Calculated properties

We ran DFT (PBEsol) on monoclinic Pb2SiGe2 (space group No. 8) (uniaxial strain ε = +2% along [100]) (remark: doubtful: the k-mesh, or the interpolation on it, may be too coarse) and found that its density of states within about 0.2 eV of the Fermi level is 0.177 states/eV per atom.